Formula & Symmetry & System & Theory & Remark & Result \\
\hline
hexagonal lanthanum oxide & - & Er-for-La substitution & DFT-HSE06 & this charge state isn't settled & nearest-neighbour Er–O distance, charge state -2 2.18 Å; off-centre displacement of the Er atom at charge -2 0.12 Å \\
monoclinic ZrO2 & P21/c & Er on Zr's site & DFT-HSE06 & this charge state isn't settled & nearest-neighbour Er–O distance, charge state +2 2.13 Å; off-centre displacement of the Er atom at charge +2 0.26 Å; nearest-neighbour Er–O distance, charge state +1 2.17 Å; off-centre displacement of the Er atom at charge +1 0.19 Å; nearest-neighbour Er–O distance, charge state -1 2.18 Å; off-centre displacement of the Er atom at charge -1 0.04 Å \\